First-principles data

When GeO [P4/nmm] is calculated with rev-vdW-DF2 (remark: doubtful: the cell is unstable against strain in DFT), the elastic constant C11 is 108.5 GPa, the elastic constant C12 is 122.6 GPa, the elastic constant C13 is 10.40 GPa, the elastic constant C33 is 44.33 GPa and the elastic constant C44 is 26.49 GPa.
We ran PBEsol on TaMoCo3Ni3 [Pm] (-2.25% biaxial strain in the (001) plane) (remark: doubtful) and found that its density of states within about 0.2 eV of the Fermi level is 0.662 states/eV per atom.
When LaYAl2O6 [I-42m] is calculated with PBEsol, the lowest optical phonon at the zone centre (negative if imaginary) is -124.0 cm⁻¹.
When trigonal ordered AlAs0.25Sb0.75 [P3m1] is calculated with PET-MAD-S 1.6 (machine-learned potential), the formation energy is -0.31 eV per atom.
We ran HSE06@PBE on a two-dimensional crystal of YLuCl6 (isotropic in-plane strain of +3%) and found that its calculated smallest direct gap is 6.967 eV.
When hexagonal Ti3AlC2 [P63/mmc] (uniaxial strain ∥ [0001]: +1.5%) is calculated with WC, the volume is 12.7 Å³ per atom.
When orthorhombic CoCuSi2 [Pmn21] is calculated with rSCAN, the density of states within about 0.2 eV of the Fermi level is 0.339 states/eV per atom.
When orthorhombic YB3O6 [Ibam] (biaxial ε_∥ = +2.4%, (100) plane) is calculated with PBEsol, the hole mass (harmonic mean over directions) is 2.125 m_e, the energy relative to the unstrained cell is 12.97 meV/atom and the mean in-plane stress, positive in tension is 8.509 GPa.
We ran LDA on hexagonal ordered Hf0.375Zr0.625N [P-6m2] (P-6m2 ordered phase, 38% dissimilar pairs) and found that its formation energy is -2.15 eV per atom.
When tetragonal TaVSe5 [I4mm] (at 1.5 GPa) is calculated with r2SCAN, the density of states within about 0.2 eV of the Fermi level is 0.599 states/eV per atom.
When monoclinic RhPt2Pd2Au3 [P2/m] (biaxial ε_∥ = -2%, (001) plane) is calculated with LDA, the calculated band gap is 0.00 eV.
When tetragonal Co2B [I4/mcm] (biaxial ε_∥ = +3%, (001) plane) is calculated with LDA, the lattice constant a is 5.016 Å, the lattice constant c is 3.986 Å, the density is 8.522 g/cm³, the mean distance to the nearest neighbour is 2.082 Å, the shortest distance from Co to its first shell of neighbours is 2.127 Å and the longest distance from Co to its first shell of neighbours is 2.658 Å. In experiments on unstrained Co2B (CuAl2 type (C16), I4/mcm), a = 5.01, c = 4.21 Å. In experiments on unstrained Co2B (tetragonal, I4/mcm), the density is 8.05 g/cm³.
When tetragonal In2GaP3 [I-4m2] is calculated with HSE06+D3(BJ), the calculated smallest direct gap is 1.738 eV.
When tetragonal Ti2Nb2VN5 [I4mm] is calculated with PET-OMat-S (machine-learned potential), the lowest optical phonon at the zone centre (negative if imaginary) is 53.05 cm⁻¹.
We ran PBEsol on tetragonal Nb2CN [P4/mmm] (+1% (001) biaxial strain, out-of-plane dimension fixed) (remark: doubtful) and found that its energy relative to the unstrained cell is 4.901 meV/atom.
We ran MS2 on PdGe [P63/mmc] (remark: doubtful) and found that its mean Fermi velocity is 6.983 10⁵ m/s.